Calculated properties

formula & case & method & remark & result \\
\hline
pristine W(110) & HfCl4 adsorbed on a full inhibitor layer of trimethoxy(propyl)silane (bound by Si(nPr)(OMe)3 → SiC5H13O2* + CH2O* + ½ H2; 2.0 per nm²), 1.48 nm² of surface per supercell & transition-state theory on r2SCAN+rVV10 & not checked against measurements; with estimated vibrations & Arrhenius activation energy of molecular desorption at 250 °C 1.87 eV; log10 of the prefactor of molecular desorption in s⁻¹ at 250 °C 17.8; log10 k$_{des}$ (k$_{des}$ in s⁻¹) for desorption of the intact molecule at 150 °C -4.5; log10 k$_{des}$ (k$_{des}$ in s⁻¹) for desorption of the intact molecule at 250 °C -0.2; log10 k$_{des}$ (k$_{des}$ in s⁻¹) for desorption of the intact molecule at 350 °C 2.7 \\
a-Si$_{3}$N$_{4}$ with 4.3 NH$_{2}$/nm² and 4.3 NH/nm² & benzenethiol adsorbed, 1.16 nm² of surface per supercell & transition-state theory on r2SCAN+rVV10 & not checked against measurements; one patch of a glass that a learned potential made; the slab has a lower form & Arrhenius activation energy of molecular desorption at 250 °C 0.71 eV; log10 of the prefactor of molecular desorption in s⁻¹ at 250 °C 17.2; log10 k$_{des}$ (k$_{des}$ in s⁻¹) for desorption of the intact molecule at 150 °C 8.7; log10 k$_{des}$ (k$_{des}$ in s⁻¹) for desorption of the intact molecule at 250 °C 10.4; log10 k$_{des}$ (k$_{des}$ in s⁻¹) for desorption of the intact molecule at 350 °C 11.4; log10 k$_{des}$ (k$_{des}$ in s⁻¹) for desorption of the intact molecule at 450 °C 12.2 \\
non-crystalline SiO$_{2}$ with 4.1 surface OH groups per square nanometer & (2,4-dimethylpentadienyl)(ethylcyclopentadienyl)ruthenium adsorbed on a full inhibitor layer of butylphosphonic acid (bound by BuPO3H2 + OH* → PC4H10O3* + H2O; 3.4 per nm²), less one molecule per cell,, 1.45 nm² of surface per supercell & transition-state theory on rev-vdW-DF2//r2SCAN+rVV10 & not checked against measurements; one patch of a glass that a learned potential made; the slab has a lower form; with estimated vibrations & Arrhenius activation energy of molecular desorption at 250 °C 0.77 eV; log10 k$_{des}$ (k$_{des}$ in s⁻¹) for desorption of the intact molecule at 150 °C 9.7; log10 k$_{des}$ (k$_{des}$ in s⁻¹) for desorption of the intact molecule at 250 °C 11.5; log10 k$_{des}$ (k$_{des}$ in s⁻¹) for desorption of the intact molecule at 350 °C 12.7 \\
pristine Ru(0001) & NH3 adsorbed on a full inhibitor layer of (dimethylamino)trimethylsilane (bound by SiMe3(NMe2) → SiC5H14N* + ½ H2; 1.9 per nm²), 1.57 nm² of surface per supercell & transition-state theory on rev-vdW-DF2//r2SCAN+rVV10 & r2SCAN+rVV10 missed its lab check on layers' densities and losses & Arrhenius activation energy of molecular desorption at 250 °C 0.55 eV; log10 k$_{des}$ (k$_{des}$ in s⁻¹) for desorption of the intact molecule at 150 °C 9.8; log10 k$_{des}$ (k$_{des}$ in s⁻¹) for desorption of the intact molecule at 250 °C 11.1; log10 k$_{des}$ (k$_{des}$ in s⁻¹) for desorption of the intact molecule at 350 °C 11.9; log10 k$_{des}$ (k$_{des}$ in s⁻¹) for desorption of the intact molecule at 450 °C 12.5 \\
bare TiN(100) surface & MoCl5 adsorbed on a full inhibitor layer of 1,2,4-triazole (bound by triazole → C2H2N3* + ½ H2; 5.6 per nm²), less one molecule per cell,, 1.78 nm² of surface per supercell & transition-state theory on r2SCAN+rVV10 & not checked against measurements; with estimated vibrations & Arrhenius activation energy of molecular desorption at 400 °C 1.43 eV; log10 of the prefactor of molecular desorption in s⁻¹ at 400 °C 19.3; log10 k$_{des}$ (k$_{des}$ in s⁻¹) for desorption of the intact molecule at 250 °C 5.5; log10 k$_{des}$ (k$_{des}$ in s⁻¹) for desorption of the intact molecule at 400 °C 8.6; log10 k$_{des}$ (k$_{des}$ in s⁻¹) for desorption of the intact molecule at 550 °C 10.5 \\
amorphous HfO2 with 6.7 OH per nm² & HfCl4 adsorbed on a full inhibitor layer of 3-hexyne (bound by hexyne + H* → C6H11*; 2.5 per nm²), 1.19 nm² cell & transition-state theory on optB88-vdW//r2SCAN+rVV10 & not checked against measurements; one patch of a glass that a learned potential made; with estimated vibrations & Arrhenius activation energy of molecular desorption at 250 °C 1.35 eV; log10 k$_{des}$ (k$_{des}$ in s⁻¹) for desorption of the intact molecule at 150 °C 1.3; log10 k$_{des}$ (k$_{des}$ in s⁻¹) for desorption of the intact molecule at 250 °C 4.4; log10 k$_{des}$ (k$_{des}$ in s⁻¹) for desorption of the intact molecule at 350 °C 6.4 \\